With DFT (r2SCAN), we obtain for interstitial Cl (Cl_i) in Rh (Fm-3m, cubic) (under 1 bar each of HCl and H2, if no compound forms) (remark: not checked against measurements; the small cell strains the interstitial, raising its energy) a common logarithm of the equilibrium Cl-to-host atom ratio in solid solution at 100 °C of -90.2, a common logarithm of the equilibrium Cl-to-host atom ratio in solid solution at 400 °C of -52.5 and a common logarithm of the equilibrium Cl-to-host atom ratio in solid solution at 800 °C of -34.9.